With hybrid DFT (HSE06), we obtain for La on Hf's site next to interstitial F in monoclinic HfO2 (space group P21/c) (in its lowest form at each charge) (remark: not checked against measurements) an Ω_rel for q = -2 with EF at the valence-band maximum of 16.7 Å³, a relaxation volume ΔV_rel of the -2 charge state, Fermi energy at the conduction band edge of 16.5 Å³, a dE_f/dε_∥ ((001) biaxial strain, tension positive, charge state -2, EF = E_VBM) of -274 meV/% and a dE^f/dε under [100] uniaxial tension, charge state -2, EF = EV of -125 meV/%.